First-principles data

Q: What does vdW-DF3-opt2 give for In3Ru (100) [P4_2/mnm] (10.5 Å thick) (remark: doubtful: it includes the strain energy of another functional's geometry)?
A: The surface energy is 1.50 J/m².